DFT results

[scalar-relativistic r²SCAN] Tc–Re pair (neutral atoms, isolated), lowest electronic state found: highest occupied orbital energy (0.8 Å apart) = -4.68 eV, highest occupied orbital energy (0.9 Å apart) = -4.45 eV, highest occupied orbital energy (1 Å apart) = -4.32 eV, highest occupied orbital energy (1.1 Å apart) = -4.21 eV, highest occupied orbital energy (1.2 Å apart) = -3.46 eV, highest occupied orbital energy (1.3 Å apart) = -3.67 eV